Simulation summary

Task: estimate the r²SCAN+rVV10 result for orthorhombic CdHgTe2 (space group Pmn21).
Answer: bulk modulus 43 GPa

Q: What does r2SCAN meta-GGA give for hexagonal Cu3Ni2Sr (space group P6/mmm)?
A: The bulk modulus is 109 GPa.

Task: estimate the r2SCAN meta-GGA result for TaRu2Rh (space group P4/mmm).
Answer: bulk modulus 296 GPa

Task: estimate the r²SCAN+rVV10 result for triclinic Ta2Tl4S11 (space group P-1).
Answer: bulk modulus 23 GPa

Q: What does r2SCAN meta-GGA give for rhombohedral Sn4AuPd2 (space group R-3m)?
A: The bulk modulus is 94 GPa.

Task: estimate the r2SCAN meta-GGA result for monoclinic ruthenium monosilicide (RuSi) (space group C2/m).
Answer: bulk modulus 260 GPa

Q: What does r2SCAN meta-GGA give for cubic ZnPtRuHf (space group F-43m)?
A: The bulk modulus is 207 GPa.

Task: estimate the r2SCAN meta-GGA result for tetragonal Sn5Pt5Nb4 (space group I-4).
Answer: bulk modulus 150 GPa

Task: estimate the r²SCAN+rVV10 result for hexagonal ZnCuIr2Ba4 (space group P-6m2).
Answer: bulk modulus 24 GPa

Task: estimate the r2SCAN meta-GGA result for orthorhombic AlZnTa (space group Amm2).
Answer: bulk modulus 168 GPa

Q: What does r²SCAN+U give for 9R-barium manganite?
A: The bulk modulus is 118 GPa.

Task: estimate the r2SCAN meta-GGA result for orthorhombic Ga6Fe6Zr (space group Immm).
Answer: bulk modulus 137 GPa